KPuSnCl6 (P4_2nm) was studied in r²SCAN+U, where its average volume of potassium atoms by Bader partitioning equals 21.2 Å^3, its average volume of plutonium atoms by Bader partitioning equals 20.9 Å^3, its average volume of tin atoms by Bader partitioning equals 23.1 Å^3 and its average volume of chlorine atoms by Bader partitioning equals 36.2 Å^3.